First-principles data

Task: estimate the PBE result for Sn2AsI [R-3m] (remark: doubtful).
Answer: density of states within about 0.2 eV of the Fermi level 0.125 states/eV per atom

Task: estimate the PBEsol result for CoPtNi [Imm2] (+0.75% uniaxial strain along [100]).
Answer: density of states within about 0.2 eV of the Fermi level 0.964 states/eV per atom, mean Fermi velocity 3.187 10⁵ m/s, spin polarisation near the Fermi level -61.10 %, largest spin moment on one atom 1.829 μB, energy relative to the unstrained cell 0.726 meV/atom and uniaxial stress, positive in tension 2.549 GPa

Q: What does optB88-vdW give for Ni4SiGe3 [Cm] (-0.8% uniaxial strain along [100])?
A: The density of states within about 0.2 eV of the Fermi level is 0.366 states/eV per atom.

Q: What does PBE give for Li₃Ga₂ [R3̄m] (in the unit cell of Li₃Al₂)?
A: The density of states within about 0.2 eV of the Fermi level is 0.200 states/eV per atom.